DFT results

With r2SCAN meta-GGA, we obtain for CoSiSm in P4/nmm, #129 a wavelength (dip in reflectance) of 450 nm and a reflectance (dip in reflectance) of 38 %. Calculations on Ca3Ga3Ge2 in Cmcm with r2SCAN meta-GGA yield a mean interband ε2 from 800 to 2500 nm of 18. Calculations on KIn(BF4)2 in P-3 with HSE06 hybrid DFT yield a calculated least direct gap of 6.18 eV and a calculated band gap with spin-orbit coupling of 5.90 eV. Calculations on Al$_2$CTa$_3$ in P4$_1$32, #213 with r2SCAN meta-GGA yield a mean Bader basin volume (Ta) of 16.2 Å³, a mean Bader basin volume (Al) of 14.1 Å³ and a mean Bader basin volume (C) of 11.2 Å³.